Simulation summary

* formation of Al(N(CH<sub>3</sub>)<sub>2</sub>)(Me-amd)* and N(CH<sub>3</sub>)<sub>2</sub>* from the surface-bound amidinate complex Al(N(CH<sub>3</sub>)<sub>2</sub>)2(Me-amd) on the Al/Ir-terminated (110) facet of IrAl, Me-amd: N,N'-dimethylacetamidinate: harmonic transition-state theory on RPBE//rev-vdW-DF2 log10(k<sub>1</sub>/s⁻¹), forward step, T = 200 °C 7.3, log10(k<sub>1</sub>/s⁻¹), forward step, T = 300 °C 8.8, log10(k<sub>1</sub>/s⁻¹), forward step, T = 400 °C 9.8, log10 of the reverse rate constant in s⁻¹ at 300 °C, per site at unit coverages 0.4, reactive sticking coefficient at 300 °C (log10) -11.9
* the reaction CNH2* → NH2* + C* on Rh(111): harmonic transition-state theory on rev-vdW-DF2 (remark: this method missed its lab check on barriers) log10(k<sub>1</sub>/s⁻¹), forward step, T = 200 °C -6.4, log10(k<sub>1</sub>/s⁻¹), forward step, T = 300 °C -3.2, log10(k<sub>1</sub>/s⁻¹), forward step, T = 400 °C -0.9, log10 of the reverse rate constant in s⁻¹ at 300 °C, per site at unit coverages 0.9
* SiHN(CH<sub>3</sub>)<sub>2</sub>* → SiN(CH<sub>3</sub>)<sub>2</sub>* + H* on Si-terminated TiSi(210) (b < c < a): harmonic transition-state theory on optB88-vdW//rev-vdW-DF2 (remark: the same calculation in rev-vdW-DF2 missed its lab check on barriers) log10(k<sub>1</sub>/s⁻¹), forward step, T = 200 °C 7.8, log10(k<sub>1</sub>/s⁻¹), forward step, T = 300 °C 8.8, log10(k<sub>1</sub>/s⁻¹), forward step, T = 400 °C 9.5, log10 of the reverse rate constant in s⁻¹ at 300 °C, per site at unit coverages 10.3
* reaction Al(N(CH3)2)(CH3)* → Al(N(CH3)2)* + CH3* on Al/Sc-terminated Al3Sc(111): harmonic transition-state theory on rev-vdW-DF2 (remark: this method missed its lab check on barriers) log10(k<sub>1</sub>/s⁻¹), forward step, T = 200 °C -0.8, log10(k<sub>1</sub>/s⁻¹), forward step, T = 300 °C 1.6, log10(k<sub>1</sub>/s⁻¹), forward step, T = 400 °C 3.3, log10 of the reverse rate constant in s⁻¹ at 300 °C, per site at unit coverages 6.5
* elementary step CH<sub>3</sub>C* + O* → CH<sub>2</sub>C* + OH* on Ru(0001): harmonic transition-state theory on optB88-vdW//rev-vdW-DF2 (remark: the same calculation in rev-vdW-DF2 missed its lab check on barriers) log10 of the forward rate constant in s⁻¹ at 200 °C, per site at unit coverages -4.2, log10 of the forward rate constant in s⁻¹ at 300 °C, per site at unit coverages -1.3, log10 of the forward rate constant in s⁻¹ at 400 °C, per site at unit coverages 0.7, log10 of the reverse rate constant in s⁻¹ at 300 °C, per site at unit coverages 4.9
* breakup of surface-bound SiClI<sub>2</sub> into surface-bound SiClI and I fragments on (021)-oriented, Si-terminated C49 TiSi<sub>2</sub> (crystal axes chosen so that a < c < b): harmonic transition-state theory on optB88-vdW//rev-vdW-DF2 (remark: the same calculation in rev-vdW-DF2 missed its lab check on barriers; the surface itself rearranges; an adsorbate has partly split; the barrier may be far too high, as the path may not begin at the reactant's lowest pose) log10(k<sub>1</sub>/s⁻¹), forward step, T = 200 °C 8.7, log10(k<sub>1</sub>/s⁻¹), forward step, T = 300 °C 9.4, log10(k<sub>1</sub>/s⁻¹), forward step, T = 400 °C 10.0
* *Mo(C<sub>6</sub>H<sub>6</sub>)(NH<sub>3</sub>) → *Mo(C<sub>6</sub>H<sub>6</sub>) + *NH<sub>3</sub> on β-Mo<sub>2</sub>N(001) (Mo/N-terminated): harmonic transition-state theory on r2SCAN+rVV10//rev-vdW-DF2 (remark: the same calculation in rev-vdW-DF2 missed its lab check on barriers; close to its periodic image, so may depend on the cell's size) log10(k<sub>1</sub>/s⁻¹), forward step, T = 200 °C 5.4, log10(k<sub>1</sub>/s⁻¹), forward step, T = 300 °C 6.7, log10(k<sub>1</sub>/s⁻¹), forward step, T = 400 °C 7.6
* Ta(HBr)NBr<sub>4</sub>* → TaNBr<sub>4</sub>* + HBr* on TaN(10-11) (ε phase, N-term.): harmonic transition-state theory on RPBE//rev-vdW-DF2 (remark: the barrier may be too low, as DFT didn't follow the whole path) log10(k<sub>1</sub>/s⁻¹), forward step, T = 200 °C 13.0, log10(k<sub>1</sub>/s⁻¹), forward step, T = 300 °C 13.1, log10(k<sub>1</sub>/s⁻¹), forward step, T = 400 °C 13.1, log10 of the reverse rate constant in s⁻¹ at 300 °C, per site at unit coverages -1.4
* CH<sub>3</sub>CH<sub>2</sub>CH<sub>2</sub>CH<sub>2</sub>_ads → CH<sub>3</sub>CH<sub>2</sub>CH<sub>2</sub>CH_ads + H_ads step on the Ru/Si-terminated surface of CsCl-type RuSi(110): harmonic transition-state theory on rev-vdW-DF2 (remark: this method missed its lab check on barriers) log10(k<sub>1</sub>/s⁻¹), forward step, T = 200 °C 5.7, log10(k<sub>1</sub>/s⁻¹), forward step, T = 300 °C 7.0, log10(k<sub>1</sub>/s⁻¹), forward step, T = 400 °C 7.9, log10 of the reverse rate constant in s⁻¹ at 300 °C, per site at unit coverages 9.8
* the reaction W((CH3)3CN)* → W(CH3C(CH2)(CH3)N)* + H* on Si-terminated tetragonal WSi2(112): harmonic transition-state theory on RPBE//rev-vdW-DF2 log10(k<sub>1</sub>/s⁻¹), forward step, T = 200 °C -10.5, log10(k<sub>1</sub>/s⁻¹), forward step, T = 300 °C -6.6, log10(k<sub>1</sub>/s⁻¹), forward step, T = 400 °C -3.8, log10 of the reverse rate constant in s⁻¹ at 300 °C, per site at unit coverages -4.1
* reaction Cu(hfac)2* → Cu(CF3C(O)CC(CF3)O)(hfac)* + H* on Al-terminated θ-CuAl2(001) precovered with 1.1 hfac per nm², 1.83 nm² cell, hfac: hexafluoroacetylacetonate: harmonic transition-state theory on rev-vdW-DF2 (remark: this method missed its lab check on clean surfaces' barriers; the surface itself rearranges; the layer rearranges into a higher form than its reference, and a lower one may exist; may be too fast, as any rise to the separated fragments isn't counted) log10(k<sub>1</sub>/s⁻¹), forward step, T = 200 °C -11.6, log10(k<sub>1</sub>/s⁻¹), forward step, T = 300 °C -7.2, log10(k<sub>1</sub>/s⁻¹), forward step, T = 400 °C -4.0, base-10 logarithm of the reaction probability per incident gas molecule at 300 °C, if not blocked by the layer 0.0
* the reaction Al(N(CH3)3)* → Al* + N(CH3)3* on Al-terminated Al3Ta(110): harmonic transition-state theory on optB88-vdW//rev-vdW-DF2 (remark: the same calculation in rev-vdW-DF2 missed its lab check on barriers) log10(k<sub>1</sub>/s⁻¹), forward step, T = 200 °C 11.2, log10(k<sub>1</sub>/s⁻¹), forward step, T = 300 °C 11.5, log10(k<sub>1</sub>/s⁻¹), forward step, T = 400 °C 11.7, log10 of the reverse rate constant in s⁻¹ at 300 °C, per site at unit coverages 7.9
* elementary step C<sub>2</sub>H<sub>5</sub>* + O* → CH<sub>3</sub>CH* + OH* on Mo(111): harmonic transition-state theory on r2SCAN+rVV10//rev-vdW-DF2 (remark: the same calculation in rev-vdW-DF2 missed its lab check on barriers) log10 of the forward rate constant in s⁻¹ at 200 °C, per site at unit coverages 0.9, log10 of the forward rate constant in s⁻¹ at 300 °C, per site at unit coverages 3.0, log10 of the forward rate constant in s⁻¹ at 400 °C, per site at unit coverages 4.6, log10 of the reverse rate constant in s⁻¹ at 300 °C, per site at unit coverages 8.0
* reaction tmeda* → CH3N(CH3)CH2CHN(CH3)CH3* + H* on Al/Co-terminated CoAl(110), tmeda: tetramethylethylenediamine: harmonic transition-state theory on r2SCAN+rVV10//rev-vdW-DF2 (remark: the same calculation in rev-vdW-DF2 missed its lab check on barriers; the barrier may be too low, as DFT didn't follow the whole path; the slab's lower magnetic state isn't used) log10(k<sub>1</sub>/s⁻¹), forward step, T = 200 °C 11.0, log10(k<sub>1</sub>/s⁻¹), forward step, T = 300 °C 11.4, log10(k<sub>1</sub>/s⁻¹), forward step, T = 400 °C 11.7, log10 of the reverse rate constant in s⁻¹ at 300 °C, per site at unit coverages 3.3, reactive sticking coefficient at 300 °C (log10) 0.0
* the reaction cyclo[CH(SiCl)CHCHCHCH]* → (Cp)* + SiCl* on Si-terminated PtSi(011) (axes b < a < c): harmonic transition-state theory on r2SCAN+rVV10//rev-vdW-DF2 (remark: the same calculation in rev-vdW-DF2 missed its lab check on barriers) log10(k<sub>1</sub>/s⁻¹), forward step, T = 200 °C 4.7, log10(k<sub>1</sub>/s⁻¹), forward step, T = 300 °C 6.4, log10(k<sub>1</sub>/s⁻¹), forward step, T = 400 °C 7.5, log10 of the reverse rate constant in s⁻¹ at 300 °C, per site at unit coverages 9.3
* AlHI* dissociation to AlH* + I* at the (111) surface of copper: harmonic transition-state theory on r2SCAN+rVV10//rev-vdW-DF2 (remark: the same calculation in rev-vdW-DF2 missed its lab check on barriers; an adsorbate has partly split) log10(k<sub>1</sub>/s⁻¹), forward step, T = 200 °C 11.9, log10(k<sub>1</sub>/s⁻¹), forward step, T = 300 °C 12.0, log10(k<sub>1</sub>/s⁻¹), forward step, T = 400 °C 12.0
* decomposition of adsorbed Ti(NH<sub>2</sub>)Br<sub>4</sub> to adsorbed TiBr<sub>4</sub> and adsorbed NH<sub>2</sub> on N/Ti-terminated TiN(100): harmonic transition-state theory on optB88-vdW//rev-vdW-DF2 (remark: the same calculation in rev-vdW-DF2 missed its lab check on barriers) log10(k<sub>1</sub>/s⁻¹), forward step, T = 200 °C 1.1, log10(k<sub>1</sub>/s⁻¹), forward step, T = 300 °C 3.1, log10(k<sub>1</sub>/s⁻¹), forward step, T = 400 °C 4.5, log10 of the reverse rate constant in s⁻¹ at 300 °C, per site at unit coverages 1.8
* CH<sub>3</sub>CH(CH<sub>2</sub>)CH<sub>3</sub>(a) → CH<sub>3</sub>C(CH<sub>2</sub>)CH<sub>3</sub>(a) + H(a) on the Al-terminated (100) face of RuAl: harmonic transition-state theory on RPBE//rev-vdW-DF2 log10(k<sub>1</sub>/s⁻¹), forward step, T = 200 °C 3.6, log10(k<sub>1</sub>/s⁻¹), forward step, T = 300 °C 5.2, log10(k<sub>1</sub>/s⁻¹), forward step, T = 400 °C 6.4, log10 of the reverse rate constant in s⁻¹ at 300 °C, per site at unit coverages 9.7
* SiHN(CH<sub>3</sub>)<sub>2</sub>* dissociation to SiN(CH<sub>3</sub>)<sub>2</sub>* + H* on the CoSi(100) surface exposing both Co and Si: harmonic transition-state theory on optB88-vdW//rev-vdW-DF2 (remark: the same calculation in rev-vdW-DF2 missed its lab check on barriers) log10(k<sub>1</sub>/s⁻¹), forward step, T = 200 °C 9.6, log10(k<sub>1</sub>/s⁻¹), forward step, T = 300 °C 10.3, log10(k<sub>1</sub>/s⁻¹), forward step, T = 400 °C 10.9
* dissociation of adsorbed N<sub>2</sub> into 2 adsorbed N atoms on Ir(111) at a F precoverage of 13.6 nm⁻², in-plane cell area 1.03 nm²: harmonic transition-state theory on rev-vdW-DF2 (remark: this method missed its lab check on clean surfaces' barriers; the barrier may be too high, as the path starts above the reactants' lowest state) log10(k<sub>1</sub>/s⁻¹), forward step, T = 200 °C -26.6, log10(k<sub>1</sub>/s⁻¹), forward step, T = 300 °C -19.8, log10(k<sub>1</sub>/s⁻¹), forward step, T = 400 °C -15.0, log10 of the reverse rate constant in s⁻¹ at 300 °C, per site at unit coverages 4.2, base-10 logarithm of the reaction probability per incident gas molecule at 300 °C, if not blocked by the layer -27.3
* MoO<sub>2</sub>Cl<sub>2</sub>* + SiCl<sub>3</sub>* -> MoO<sub>2</sub>Cl* + SiCl<sub>4</sub>* on Si-terminated tetragonal MoSi<sub>2</sub> (112): harmonic transition-state theory on RPBE//rev-vdW-DF2 (remark: further bonds break past the saddle) log10 of the forward rate constant in s⁻¹ at 200 °C, per site at unit coverages -9.8, log10 of the forward rate constant in s⁻¹ at 300 °C, per site at unit coverages -6.0, log10 of the forward rate constant in s⁻¹ at 400 °C, per site at unit coverages -3.3
* SiHBr<sub>3</sub>* dissociation to SiBr<sub>3</sub>* + H* at the (110) surface of tungsten: harmonic transition-state theory on RPBE//rev-vdW-DF2 (remark: it probably has a faster way to split; the saddle is mainly another motion than the bond's breaking; the reactant is unbound in this method, so this means little) log10(k<sub>1</sub>/s⁻¹), forward step, T = 200 °C 13.0, log10(k<sub>1</sub>/s⁻¹), forward step, T = 300 °C 13.1, log10(k<sub>1</sub>/s⁻¹), forward step, T = 400 °C 13.1
* the reaction SiI2N(CH3)2* → SiIN(CH3)2* + I* on Si-terminated Mo3Si(110): harmonic transition-state theory on RPBE//rev-vdW-DF2 (remark: the saddle has no imaginary mode on a rigid slab) log10(k<sub>1</sub>/s⁻¹), forward step, T = 200 °C 11.2, log10(k<sub>1</sub>/s⁻¹), forward step, T = 300 °C 11.3, log10(k<sub>1</sub>/s⁻¹), forward step, T = 400 °C 11.3, log10 of the reverse rate constant in s⁻¹ at 300 °C, per site at unit coverages 13.1
* the reaction Al(N(CH3)2)F* → Al(N(CH3)2)* + F* on Al-terminated γ-TiAl(110): harmonic transition-state theory on rev-vdW-DF2 (remark: this method missed its lab check on barriers) log10(k<sub>1</sub>/s⁻¹), forward step, T = 200 °C 2.5, log10(k<sub>1</sub>/s⁻¹), forward step, T = 300 °C 4.3, log10(k<sub>1</sub>/s⁻¹), forward step, T = 400 °C 5.5, log10 of the reverse rate constant in s⁻¹ at 300 °C, per site at unit coverages 11.2
* decomposition of adsorbed cyclo[CH<sub>2</sub>CH<sub>2</sub>CH<sub>2</sub>CH<sub>2</sub>CH] to adsorbed cyclo[CH<sub>2</sub>CH<sub>2</sub>CH<sub>2</sub>CHCH] and adsorbed H on Si-terminated IrSi(011) (cell axes b < a < c): harmonic transition-state theory on RPBE//rev-vdW-DF2 log10(k<sub>1</sub>/s⁻¹), forward step, T = 200 °C 3.2, log10(k<sub>1</sub>/s⁻¹), forward step, T = 300 °C 4.9, log10(k<sub>1</sub>/s⁻¹), forward step, T = 400 °C 6.1, log10 of the reverse rate constant in s⁻¹ at 300 °C, per site at unit coverages 8.3
* CHNH<sub>2</sub>(a) → CNH<sub>2</sub>(a) + H(a) on the Si-terminated (10-12) face of NbSi<sub>2</sub>: harmonic transition-state theory on r2SCAN+rVV10//rev-vdW-DF2 (remark: the same calculation in rev-vdW-DF2 missed its lab check on barriers; the surface itself rearranges) log10(k<sub>1</sub>/s⁻¹), forward step, T = 200 °C 5.6, log10(k<sub>1</sub>/s⁻¹), forward step, T = 300 °C 6.9, log10(k<sub>1</sub>/s⁻¹), forward step, T = 400 °C 7.9, log10 of the reverse rate constant in s⁻¹ at 300 °C, per site at unit coverages 5.5
* breakup of surface-bound SiH<sub>4</sub> into an adsorbed SiH<sub>3</sub> fragment and one hydrogen adatom on the scandium/silicon-terminated (010) face of ScSi (c the shortest axis, b the longest): harmonic transition-state theory on RPBE//rev-vdW-DF2 log10(k<sub>1</sub>/s⁻¹), forward step, T = 200 °C 10.3, log10(k<sub>1</sub>/s⁻¹), forward step, T = 300 °C 10.7, log10(k<sub>1</sub>/s⁻¹), forward step, T = 400 °C 11.0, log10 of the reverse rate constant in s⁻¹ at 300 °C, per site at unit coverages 7.5, reactive sticking coefficient at 300 °C (log10) -0.1